Calculated properties

Within r2SCAN molecular dynamics, one impact of a neutral 35 eV Ar atom on reconstructed F-terminated amorphous SiO2 (incident along the normal, aimed at a point 0.1 Å from the highest atom, which is F, on a line that passes 0.10 Å from F 0.8 Å above the top and 1.02 Å from Si 0.4 Å below the top, slab at 0 K) (remark: not checked against measurements; a longer run might end differently; the slab is thin for this impact; one trajectory, not a mean; a learned potential made the glass) is found to have a number of the slab's bonds left broken between the atoms that remain, after relaxing of 1 and a number of bonds created between the surviving slab atoms after relaxation of 2.
Within PBEsol ΔSCF on r2SCAN geometries, Ge_C-N_C in diamond (carbon) (charge +1, atom: N with 3 C at 1.52 Å and 1 Ge at 1.79 Å, part of the defect) (remark: such values missed their lab check; one k-point can split like atoms by about 0.3 eV) is found to have a N 1s binding energy minus that of nitrogen substituting for carbon in charge state +1 of -0.90 eV.
Hf_Ti in hexagonal titanium (P6_3/mmc, no. 194) was studied in optB86b-vdW on r2SCAN geometries (remark: not checked against measurements), where its Hf defect formation energy (reference: elemental bulk Hf) equals 0.15 eV.
The densely packed, square-faceted A step on the (111) facet of cubic copper (Fm-3m, no. 225) (not reconstructed, height of one monolayer) was studied in RPBE on rescaled PBEsol geometries (remark: not checked against measurements; not resolved from the numerical error), where its step-step interaction coefficient A (energy per unit length A/w², terrace width w) equals -1 meV Å.
Within TASK, an O vacancy with added Cl near the HfO2/Si(001) interface (depth 0.3 Å into a-HfO2 above interface 1, the upper Si(001) face) (remark: one site in one model; one charge is only metastable; the defect moves or rebonds away from this site; includes a wider rearrangement of the stack; the same calculation in HSE06 missed its lab check) is found to have a defect level (+1/-1) above EV of silicon of 1.18 eV.
Within r2SCAN molecular dynamics, the recoil ejection of O from the surface of bare bixbyite In2O3(111) (momentum imparted along the outward normal to O lying 1.36 Å below the uppermost atom and held to the surface by 4 O-In bonds, 1.78 nm² surface cell at 0 K) (remark: not checked against measurements) is found to have an estimated kinetic energy remaining in the outward motion of O once free of the surface, given a recoil of 7.58 eV of 0.26 eV and an estimated kinetic energy remaining in the outward motion of O once free of the surface, given a recoil of 9.35 eV of 2.27 eV.
MoO2Br2 on CO-precovered Mo(110) (10.7 CO/nm²) (slab area 1.12 × 10⁻¹⁴ cm² per cell) was studied in RPBE//rev-vdW-DF2 (remark: the same calculation in rev-vdW-DF2 missed its lab check on clean surfaces; it may split as it lands), where its adsorption energy (negative values indicate binding) equals 2.05 eV and its ΔE_ads relative to the clean surface (positive = weaker adsorption) equals 5.35 eV.
Within HSE06 ΔSCF on r2SCAN+rVV10 geometries, a C atom (bonded to O and 2 C; one of 2 alike) of intact adsorbed acetylacetone (enol) on monoclinic HfO2(001) hydroxylated to 7.6 bridged OH groups/nm² (0.95 nm⁻² coverage) (remark: its lab check passed, but had no case like this; at best metastable, as a reacted form is lower; less sure, as electrons probably drifted into a level that the hole pulls down) is found to have a C 1s core-level binding energy (CLBE, from the surface's pre-adsorption vacuum level, aligned to one measured peak) of 292.78 eV.
Within RPBE ΔSCF on r2SCAN+rVV10 geometries, a C atom (bonded to 3 H and Al) of intact adsorbed AlMe2(OiPr) on bare NiSi(010), in the setting Pnma, whose b is the shortest axis (coverage 0.44 per nm²) (remark: not checked against measurements; the thin slab distorts; the surface is metastable, as it has a lower form; at best metastable, as a reacted form is lower) is found to have a core-level C 1s binding-energy shift (relative to C bonded to 3 H and Al in gaseous AlMe2(OiPr), 1.95 Å from its heavy neighbour, after adding the adsorbate-free surface's work function) of -1.55 eV.
Pd_i in β-molybdenum disilicide (P6_222, no. 180) was studied in DD-RSH-CAM (remark: a lower state may be missing; this method missed its lab check), where its only stable charge state equals 0.00 e.
Within RPBE//rev-vdW-DF2, Cu(acac)2 adsorbed on Al-terminated θ-CuAl2(001) precovered with 5.5 C2H5 per nm² (1.83 nm² cell, acac: acetylacetonate) (remark: the same calculation in rev-vdW-DF2 missed its lab check on clean surfaces; the surface itself rearranges; the layer rearranges into a higher form than its reference, and a lower one may exist; an adsorbed state may be short-lived; it may split as it lands) is found to have an adsorption energy (negative values indicate binding) of 3.86 eV.
An Al atom (bonded to 4 N at 1.89 to 1.91 Å; 3.3 Å from the defect's centre; 3.3 Å into the Al0.25Ga0.75N from the interface at the metal face (0001) of Al0.25Ga0.75N) at interstitial H (charge +1; 1.4 Å into the Al0.25Ga0.75N from the interface at the metal face (0001) of Al0.25Ga0.75N) in a stack of slab of Al0.25Ga0.75N with Si3N4-covered polar faces was studied in PBEsol ΔSCF on HSE06 geometries (remark: atoms' shifts narrowly missed their lab check; one small model of the interface; the frozen core made Al's shifts 12% off in test molecules), where its Al 2p binding energy shift referenced to the average in the interior of defect-free Al0.25Ga0.75N equals 0.33 eV, its Al 2p core-level shift in the initial-state approximation, relative to the average for atoms inside the Al0.25Ga0.75N in the absence of the defect equals 0.35 eV and its Al 2p core-level shift due to final-state screening, measured from the interior average of the Al0.25Ga0.75N with the defect absent equals -0.02 eV.
hexagonal AuSn (P6_3/mmc, no. 194) (NiAs structure, sheared on the (10-10) plane in the [-12-10] direction, all other stresses zero) was studied in DFT (r2SCAN), where its stored elastic energy under 21% shear deformation equals 45.2 meV per atom, its stored elastic energy under 24.5% shear deformation equals 59.4 meV per atom and its stored elastic energy under 28% shear deformation equals 74.2 meV per atom.
Within r2SCAN on HSE06 geometries, Mg_Si in zinc-blende silicon carbide (3C polytype, charge 0, spin 1, about C3v symmetry, nucleus: C with 4 Si at 1.88 to 1.89 Å, 2.92 Å from the atom with the most spin, mean of 3 alike) is found to have a Voronoi spin population of the atom of 0.038 electrons.
Within transition-state theory on r2SCAN+rVV10, one Cl2 molecule in amorphous SiO2 with one OH group per six Si atoms (Si36O75H6 model) (remark: not checked against measurements; the glass is a bond-switching model; uncertain by an order of magnitude or more; a real film may be far more permeable; in some cells a lower path may be missing, or counted from a lower form of the glass) is found to have a lg P at 200 °C (permeability P in mol/(m·s·Pa), dilute permeant, median over 5 cells) of -28.7 and a lg P at 400 °C (permeability P in mol/(m·s·Pa), dilute permeant, median over 5 cells) of -24.7.
An O vacancy with 2 N in place of 2 O beside it (charge +3; spin moment 1 μB; 0.8 Å into the amorphous Al2O3 from the interface; nearest its centre are N at 0.2 Å, N at 1.3 Å and Al at 1.9 Å) in a stack of amorphous Al2O3 film on amorphous InGaZn4O7 was studied in PBEsol on HSE06 geometries (remark: atoms' shifts narrowly missed their lab check; one small model of the interface; includes a wider rearrangement of the stack; atoms move off their sites), where its initial-state O 1s XPS shift produced by the defect at a single atomic site 4.0 Å from its center equals 1.03 eV.
Within DFT (r2SCAN), a Ga atom (bonded to 4 O; 2.48 Å from the defect) at interstitial H (charge +1; as a hydroxyl; nearest metals Ga at 2.4 Å, Ga at 2.5 Å, In at 2.6 Å, Ga at 2.9 Å and In at 3.3 Å) in non-crystalline In-Ga oxide of metal composition In:Ga = 1:2 (remark: not checked against measurements; a learned potential made the glass; includes a lasting rearrangement of the glass; without the cell's charged background, about 0.2 eV higher per unit of positive charge; with the core hole its sign may differ) is found to have an initial-state chemical shift of the Ga 1s binding energy from its mean in the defect-free film of 0.22 eV and an initial-state gallium 1s core-electron binding energy minus that of the same atom without the defect of 0.15 eV.
Within r2SCAN ΔSCF on r2SCAN+rVV10 geometries, a surface Ti atom (bonded to 5 N, and to C of the adsorbate; 0.1 Å above the adsorbate-free surface's top heavy atom) beside the adsorbed product of the step GaMe3 → GaMe2* + Me* on pristine TiN(100) (0.86 nm⁻² coverage) (remark: its lab check passed, but had no case like this; the program warned about the relaxation's electronic state; its calibration, in a metal, may not carry over; the product may have lower forms) is found to have a BE(Ti 2p3/2) relative to the Fermi edge with single-line experimental calibration of 455.15 eV.
Within PBE0-D3(BJ)//ωB97X-D3(BJ), an intermediate of the gas-phase ligand exchange Pt(CH3)2(cod) + SiH(CH3)3 → PtH(CH3)(cod) + Si(CH3)4 (singlet, whose only reacting bonds are the old Pt-C and the new Pt-H; cod: 1,5-cyclooctadiene) (remark: not checked against measurements) is found to have a relative enthalpy at 298 K (vs. separated reactants) of 11.1 kJ/mol.
Within rev-vdW-DF2, the band of the antisymmetric deformation of SiH3 bonded to Si (2 modes per cell) at the reacting site after the step Si2H6(g) → Si2H5* + H* (at the two atoms of one dimer (bare Si and bare Si)) on bare Si0.5Ge0.5(001)-2×1 (computational cell 2.5 nm² in area) (remark: not checked against measurements; the product may have lower forms) is found to have an integrated IR absorption intensity per cell, polarised along the surface normal of 51 km/mol.
An O atom (neighbours Ga at 1.86 Å (which has 4 O), Zn at 2.07 Å (4 O), Zn at 2.19 Å (4 O), In at 2.20 Å (5 O); 2.89 Å from the defect) at an O vacancy (charge 0; the missing O was bonded to 1 In, 1 Ga and 2 Zn; nearest metals Zn at 1.8 Å, In at 1.9 Å, Zn at 1.9 Å, Ga at 2.5 Å and Zn at 3.4 Å) in amorphous InGaZnO_x (In/Ga/Zn molar ratio 1/1/2) (convolved with a 1 eV broadening function, energies calibrated on the observed peak of ZnO) was studied in LAK with a full core hole on r2SCAN geometries (remark: such values missed their lab check; a learned potential made the glass), where its E_onset (O K-edge, σ = 0.25 Mb) equals 532.30 eV, its O K-edge XAS intensity-weighted average energy (IWAE, 528–548 eV) equals 537.89 eV, its energy of the 1st of 2 peaks in the oxygen K-edge X-ray absorption spectrum equals 533.7 eV and its photon energy of O K-edge absorption peak 2 of 2 equals 535.6 eV.
Within hybrid DFT (HSE06), Fe_i in alpha-alumina (R-3c, no. 167) (defect charge +1, spin magnetic moment 3 μB) is found to have a Fe-O bond length (4 nearest O atoms) of 2.06 Å, a stretching force constant between iron and each of its 4 nearest oxygen atoms of 7.7 eV/Å², a distance from Fe to each of its 5th through 6th closest O neighbors of 2.07 Å, a k_stretch(Fe–O) for the 5th–6th nearest O of 7.8 eV/Å², a Fe-Al bond length (2 nearest Al atoms) of 2.19 Å and a stretching force constant between iron and each of its 2 nearest aluminum atoms of 10.5 eV/Å².
The band of the bend of NH bonded to Ru and Si (the lower in wavenumber of 2 such; one mode per cell) at the reacting site after the step N-H* + RuCp2 → N-Ru(C5H5)* + CpH on β-Si3N4(0001) with 6.0 NH2/nm² and 6.0 NH/nm² (computational cell 1.5 nm² in area) was studied in DFT (PBEsol) (remark: such values missed their lab check in r2SCAN+rVV10; the product may have lower forms; less sure, as it couples to atoms that were held), where its harm. freq. equals 701 1/cm.
interstitial O near the interface of monoclinic ZrO2(001) on amorphous SiO2 (4.1 Å into the amorphous SiO2 from interface 1, bonded to 2 Si at charge 0, bonded to 2 Si at charge -2) was studied in HISS (remark: one site in one model; includes a wider rearrangement of the stack; the defect moves or rebonds away from this site; not converged with the cell's size; its depth differs with its charge; the same calculation in HSE06 missed its lab check), where its effective correlation energy U for defect charge q = -1 equals -1.40 eV.
Within RPBE, model 3 of the hollow-site C adatom (Si3≡C•) near the polar-face SiO2/4H-SiC interface (0.5 Å into the amorphous SiO2 from interface 1, the Si face, (0001), of 4H-SiC against SiO2, total charge 0, reaction: C• + H2 → C-H + H) (remark: one path at one site in one model; the products have a lower arrangement; the same calculation in HSE06 missed its lab check) is found to have a final-state energy on the reaction path, measured from the unreacted neutral dangling bond and isolated H2 of 0.47 eV.
Ni substituting for In at the P core of the Lomer edge dislocation in cubic indium phosphide (F-43m, no. 216) (Burgers vector 1/2⟨110⟩, line along ⟨110⟩, glide plane (001), core structure: 5/7 ring, one defect per 16.7 Å of line) was studied in DFT (r2SCAN) (remark: this method missed its lab check in Si; includes the potential of a charged line, which depends on the cell; the crystal between the cell's cores is strongly sheared), where its defect–dislocation binding energy for q = -1, positive for attraction equals 0.89 eV.
Si-C bond oxidation in Si(OH)2F-CH3 (cluster model of a low-k organosilicate) by peracetic acid, aqueous phase (with 3 extra water molecules treated explicitly, 1 mol L⁻¹ etchant, oxidation via a multistep mechanism) was studied in r2SCAN-D4/SMD//B3LYP-D4 (remark: this method missed its lab check; B3LYP-D4 and ωB97M-V disagree, so the saddle may be misplaced), where its Gibbs free energy barrier at 25 °C (largest rise from the reactants or any preceding minimum) equals 85.0 kJ/mol and its lg(k/s⁻¹) per bond from Eyring theory at 25 °C and c(etchant) = 1 mol/L equals -2.1.
the aqueous cleavage of the Si-N bond of Si(OSi(OH)3)(OH)2-NHSiH3 (a cluster model of nitride with silica on it) by OH⁻ with N(CH3)4⁺ (associative route in 1 M pre-associated etchant with 3 extra explicit solvent waters) was studied in ωB97M-V/SMD//B3LYP-D4 (remark: this method missed its lab check), where its ΔEel(separated reactants → reactant complex) equals -120.3 kJ/mol, its electronic energy of the first transition state (Si–O bond formation with hydrogen transfer) with respect to the isolated reactants equals -77.9 kJ/mol, its electronic energy of INT1 (adduct) relative to the isolated reactants equals -103.8 kJ/mol, its electronic energy change from the isolated reactants to transition state 2 (hydrogen transfer) equals -67.8 kJ/mol, its ΔE_elec of INT2 (adduct) vs. separated reactants equals -102.2 kJ/mol and its TS3 electronic energy (Si-N bond breaks, vs. free reactants) equals -94.7 kJ/mol.
Within HISS, Pt_Si-C_i in silicon (overall spin moment 0 μB when the defect charge is 0, 1 μB when it is -1, metastable arrangement when it is 0) (remark: the same atoms are lower as another defect; a lower electronic state was found; the carrier changes its orbital on the way; from an extrapolated curve; such barriers missed their lab check, and real ones can be far lower) is found to have a height of the crossing point above the initial-state minimum in the configuration coordinate diagram, electron capture at q = 0 of 0.00 eV and a height of the crossing point above the initial-state minimum in the configuration coordinate diagram, hole capture at q = -1 of 0.03 eV.
Within LAK on r2SCAN geometries, an O atom (bonded to 3 In and 1 Zn; 2.97 Å from the defect) at an O vacancy (charge +2; the missing O was bonded to 4 In; nearest metals In at 2.2 Å, In at 2.2 Å, In at 2.4 Å, In at 2.4 Å and In at 3.0 Å) in amorphous In-Zn oxide (In:Zn = 5:1) (remark: such values missed their lab check; a learned potential made the glass) is found to have a ¹⁷O quadrupolar coupling constant C_Q of 3.75 MHz.
Cl loss from SiHCl3* to give SiHCl2* and Cl* on the Si-terminated (10-12) facet of TaSi2 already carrying 7.9 Br adatoms per nm² (slab area 1.53 × 10⁻¹⁴ cm² per cell) was studied in r2SCAN+rVV10//rev-vdW-DF2 (remark: the same calculation in rev-vdW-DF2 missed its lab check on clean surfaces' barriers; the surface itself rearranges; the layer rearranges into a lower form than its reference; the layer rearranges into a higher form than its reference, and a lower one may exist; the layer has a lower arrangement that the search missed; may include a further rebuilding of the surface; only an estimate, as no saddle converged), where its reverse activation energy relative to the separately adsorbed products equals 1.57 eV.
Within harmonic transition-state theory on optB88-vdW//rev-vdW-DF2, the reaction Pt(CH3)2(CO)2* → Pt(CH3)(CO)2* + CH3* on Si-terminated PtSi(011) (axes b < a < c) precovered with 17.7 Pt per nm² (slab area 1.58 × 10⁻¹⁴ cm² per cell) (remark: the same calculation in rev-vdW-DF2 missed its lab check on clean surfaces' barriers; may be too fast, as any rise to the separated fragments isn't counted) is found to have a log10 of the reactive sticking coefficient at 300 °C of 0.0.